Calculated properties

Q: What does PBEsol give for alpha-GeTe (space group R3m) (+3% shear strain between [1-100] and [11-20]) (remark: doubtful: the gap is so narrow that the bands may be crossed or inverted)?
A: The theoretical E_g^dir is 0.453 eV.

Task: estimate the B3LYP result for rhombohedral LaFCl2 (space group No. 160).
Answer: theoretical band gap 6.28 eV